| Compound | Space group | Case | Functional | Remark | Result | expt. |
|---|---|---|---|---|---|---|
| gallium(III) nitride (GaN) | - | - | PBEsol (partly with r2SCAN force constants) + Boltzmann transport (3- and 4-phonon and isotope scattering) | only informally compared with measurements | lattice thermal conductivity at 300 K (perpendicular to c) 225 W/(m K); lattice thermal conductivity at 300 K (along c) 223 W/(m K) | thermal conductivity 200 W/(m K) (along c) |
| amorphous indium gallium zinc oxide with an atomic ratio of In:Ga:Zn = 5:1:3 | - | In atom (bonded to 5 O at 2.11 to 2.17 Å), defect-free quenched configuration #1 | r2SCAN with semicore states | such values missed their lab check, which had only other elements; a learned potential made the glass | quadrupole coupling C_Q of ¹¹⁵In 149 MHz | - |
| the gas-phase reaction Rh(EtCp)(CO)2 + NH3 → Rh(NH2)(CO)2 + EtCpH | - | - | PBE0-D3(BJ) | - | magnitude of the transition state's imaginary frequency 241 cm-1; N-H distance in the transition state (breaking bond) 1.692 Å; Rh-C distance in the transition state (breaking bond) 3.309 Å; C-H distance in the transition state (forming bond) 1.174 Å; Rh-N distance in the transition state (forming bond) 2.049 Å | - |
| elementary step CH2NH2* + * → CHNH2* + H* on Rh(111) | - | - | RPBE//rev-vdW-DF2 | - | activation barrier from the adsorbed reactant 0.61 eV | - |
| two-atom system of uncharged Mg and Ti in free space | - | lowest electronic state found, relative to the separated-atom limit | scalar-relativistic CCSD(T) | not checked against measurements | interaction energy (1.6 Å apart) 7.873 eV; interaction energy (1.8 Å apart) 4.783 eV; interaction energy (2 Å apart) 2.680 eV; interaction energy (2.2 Å apart) 1.510 eV; interaction energy (2.4 Å apart) 0.870 eV; interaction energy (2.6 Å apart) 0.541 eV | - |
| reaction MoH2Cp2* + O* → MoH2(cyclo[CCHCHCHCH])(Cp)* + OH* on Mo(110) precovered with 11.4 O per nm² | - | supercell area of 1.75 nm² | optB88-vdW//rev-vdW-DF2 | the same calculation in rev-vdW-DF2 missed its lab check on clean surfaces' barriers; the layer rearranges into a lower form than its reference; the layer has a lower arrangement that the search missed; the layer rearranges into a higher form than its reference, and a lower one may exist | activation barrier from the separately adsorbed reactants 1.36 eV | - |
| gas-phase reaction Si(CH3)2(N(CH3)2)2 + cyclo[OSiH2OSiH2] → Si(CH3)2(N(CH3)2)(OSiH2OSiH2N(CH3)2) | - | second reactant: a molecular model of a siloxane ring of two Si; surface modeled: silica | ωB97X-D3(BJ) | - | Si-N distance (broken bond, in the product) 5.64 Å; Si-N Mayer bond order (broken bond, in the product) 0.00; Si-O distance (new bond in the product) 1.65 Å; Si-O Mayer bond order (new bond in the product) 1.10; Si-N distance (new bond in the product) 1.71 Å; Si-N Mayer bond order (new bond in the product) 1.19 | - |
| [Ce(C6H4O2)(H2O)6]+ (solvent: water) | - | dodecahedral, doublet, ligand bound by 2 phenolic O; ligand, in any protonation state: catecholate | B3LYP-D4/C-PCM with 12 explicit outer waters | - | mean bond length from Ce to the ligand's phenolic O 2.422 Å; mean bond length from Ce to water 2.631 Å; number of hydrogen bonds donated to the outer waters 12; number of hydrogen bonds accepted from the outer waters 8 | - |
| AlClF2 on Al/Ni-terminated NiAl(110) | - | - | optB88-vdW//rev-vdW-DF2 | the same calculation in rev-vdW-DF2 missed its lab check on binding energies | harmonic free energy of adsorption at 10 Pa (200 °C) -0.64 eV; harmonic free energy of adsorption at 10 Pa (300 °C) -0.38 eV; harmonic free energy of adsorption at 10 Pa (400 °C) -0.12 eV | - |
| gas-phase reaction RuO4 → RuO2 + O2 | - | - | r2SCAN+rVV10//PBE0-D3(BJ) | not checked against measurements | reaction enthalpy at 298 K 405.6 kJ/mol | - |
| dissociative electron ionisation of an isolated As(O)H molecule into AsO⁺, atomic hydrogen and 2 outgoing electrons | - | - | B2GP-PLYP-D3(BJ)//ωB97X-D3(BJ) | not checked against measurements | thermochemical threshold energy at 0 K 10.64 eV | - |
| monoclinic ZrO2 | P21/c | Mg on Zr's site, charge -2, no free-carrier scattering, averaged over directions | PBEsol (partly with r2SCAN force constants) + T-matrix and Boltzmann transport | the same calculation in r2SCAN missed its lab check on dopants that give free carriers; the defect's scattering is probably a little low; the host's anharmonic force constants fit less well than usual | lattice thermal conductivity at 300 K (1e17 defects/cm³) 10.7 W/(m K); lattice thermal conductivity at 300 K (1e18 defects/cm³) 10.7 W/(m K); lattice thermal conductivity at 300 K (1e19 defects/cm³) 10.5 W/(m K); lattice thermal conductivity at 300 K (1e20 defects/cm³) 9.22 W/(m K); lattice thermal conductivity at 300 K (1e21 defects/cm³) 5.35 W/(m K) | - |
| dissociative electron ionisation of an isolated SnFI3 molecule into SnFI2⁺, atomic iodine and 2 outgoing electrons | - | - | B2GP-PLYP-D3(BJ)//ωB97X-D3(BJ) | not checked against measurements | thermochemical threshold energy at 0 K 10.50 eV | - |
| one added water molecule (whole or as two hydroxyls) in amorphous In-Ga oxide (In:Ga = 2:1) | - | at a site beside a void where it rests at charge 0 as two hydroxyls, with O bonded to In at 2.12 Å, In at 2.27 Å, In at 2.50 Å, and O bonded to Ga at 1.99 Å, In at 2.12 Å | hybrid DFT (HSE06) | a learned potential made the glass; not checked against measurements, and a related check on crystals missed; one site in one model | energy as two hydroxyls less that as the whole molecule -0.39 eV | - |
| the second transition state in the aqueous cleavage of the Si-N bond of Si(OH)3-NH2 (a cluster model of silicon nitride) by H3PO4 with H3O⁺ | - | 3 further explicit waters, etchant at 1 mol/L, its parts already together, associative path; at this point: Si-N breaks and H transfer | B3LYP-D4/C-PCM | - | Si-N distance (bond to the leaving group) 3.046 Å; magnitude of the imaginary frequency 126 cm-1 | - |
| CN + CN dissociation channel of the isolated C2N2 molecule | - | parent molecule: cyanogen | PBE0-D3(BJ)//ωB97X-D3(BJ) | not checked against measurements | bond dissociation energy at 0 K 6.24 eV | - |